DFT results

With DFT-LDA, we obtain for IrSrNaH6 [F-43m, cubic] a calculated band-gap energy of 3.25 eV.

Calculations on Tl3VO4 [Imm2] (+1.5% uniaxial strain along [100]) with DFT-LDA yield a calculated band-gap energy of 2.38 eV.